{"compound": "4H-SiC", "system": "Ta_Si defect, 4H phase, silicon k position, q = +1, orientation-averaged, no scattering by free electrons or holes", "method": "HSE06 (partly with r2SCAN force constants) + T-matrix and Boltzmann transport", "remark": "the same calculation in r2SCAN missed its lab check on dopants that give free carriers; the defect's scattering is probably a little low; from a small supercell, whose images affect the defect strongly", "threshold defect concentration (lowering the lattice thermal conductivity at 300 K by 10%) [cm⁻³]": 7.7e+17, "threshold defect concentration (lowering the lattice thermal conductivity at 300 K by 50%) [cm⁻³]": 2.6e+19}